{"formula": "bare GaP(110)", "case": "etch step *GaCl + HCl(g) → *GaCl-Cl + H (on 1 P), where Cl is shared with Ga (HCl splitting its H-Cl bond; once the site has reacted with 1 HCl), 1.25 nm² cell", "xc": "rev-vdW-DF2//r²SCAN+rVV10", "remark": "not checked against measurements", "binding energy of the reactant on the surface before reaction (negative if bound) [eV]": -0.67, "product energy with respect to the separated reactants [eV]": -0.53}
{"formula": "a-SiO2 with 4.1 OH/nm²", "case": "etch step (*O)3SiF + HF(g) → (*O)2SiF2 + *OH (HF breaking the Si-O back bond), at a site where one Si atom starts bonded to F at 1.59, O at 1.60, O at 1.63, O at 1.63 Å, 1.45 nm² cell", "xc": "rev-vdW-DF2//r²SCAN+rVV10", "remark": "not checked against measurements; one patch of a glass that a learned potential made; one site of one small amorphous model; the reference surface relaxed to a lower form; the surface is metastable, as it has a lower form", "binding energy of the reactant on the surface before reaction (negative if bound) [eV]": -0.59}
{"formula": "(11-20)-oriented 4H-SiC with an otherwise H-saturated surface", "case": "reaction CH3Cl(g) → CH3* + Cl* (dissociative adsorption; CH3 goes to the C atom and Cl to the Si atom) at two bonded surface atoms (bare Si and bare C), 1.07 nm² cell", "xc": "rev-vdW-DF2//r²SCAN+rVV10", "remark": "not checked against measurements", "reactant E_ad (negative for exothermic adsorption) [eV]": -0.66, "energy change on forming the product from the separated reactants [eV]": -3.40}
{"formula": "Ge(111) with a full layer of H, one on each top Ge atom", "case": "etch step (*Ge)GeCl3 + Cl(g) → *Ge• + GeCl4(g) (Cl• breaking the last Ge-Ge back bond; once the site has reacted with 2 HCl), 1.25 nm² cell", "xc": "rev-vdW-DF2//r²SCAN+rVV10", "remark": "not checked against measurements; without the halogen atom's spin-orbit coupling", "binding energy of the reactant on the surface before reaction (negative if bound) [eV]": -0.45}
{"formula": "otherwise H-covered AlN(0001)", "case": "reaction H2O(g) + C2H5* → OH* + C2H6(g) (exchange with a surface group; the molecule's H atom bonds to the surface group's C atom, and the rest of the molecule stays on the surface) at a surface Al atom, H on three top atoms in four, a neighbouring Al bears H, 1.00 nm² cell", "xc": "r²SCAN+rVV10", "remark": "not checked against measurements; the surface rearranged as it relaxed", "reactant E_ad (negative for exothermic adsorption) [eV]": -2.18, "net energy change from isolated reactants to isolated products [eV]": -1.63, "ΔE (separated reactants → adsorbed products, before desorption) [eV]": -2.37, "energy cost of releasing the product molecule from the surface into the gas phase [eV]": 0.74}
{"formula": "otherwise H-terminated Si(001)-(2×1) with rebonded SB steps", "case": "reaction SiH3Cl(g) → SiH2Cl* + H* (dissociative adsorption) at the two atoms of the upper terrace's last dimer (bare Si and bare Si), 4.73 nm² cell", "xc": "HSE06-D3(BJ)//r²SCAN+rVV10", "remark": "not checked against measurements", "pre-reaction adsorption energy, negative when bound [eV]": -0.43, "E_rxn (product vs. separated reactants) [eV]": -2.39}
{"formula": "a-Si3N4 (4.3 F nm⁻², 4.3 NH nm⁻²)", "case": "etch step H(g) → H (on the site's neighbour N), with none of the surface's bonds parted (the first reaction of H• near the Si-N back bond (to *NH) of (*N)2(*NH)SiF), near the site: one N that starts bonded to H at 1.01, Si at 1.69 and Si at 1.71 Å, 1.16 nm² cell", "xc": "r²SCAN+rVV10", "remark": "not checked against measurements; one patch of a glass that a learned potential made; one site of one small amorphous model; the surface is metastable, as it has a lower form", "initial-state adsorption energy E_ad (negative for binding) [eV]": -0.11}
{"formula": "AlF3/α-AlF3(01-12) with one AlF3 unit added", "case": "ligand transfer F* + Zn(acac)2 → acac* + ZnF(acac), which hands acac to the added Al atom (originally bonded to 5 F), 1.92 nm² cell", "xc": "rev-vdW-DF2//r²SCAN+rVV10", "remark": "not checked against measurements", "binding energy of the reactant on the surface before reaction (negative if bound) [eV]": -1.85, "ΔE_rxn (separated reactants → separated products, lowest-energy surface configuration found) [eV]": -0.22}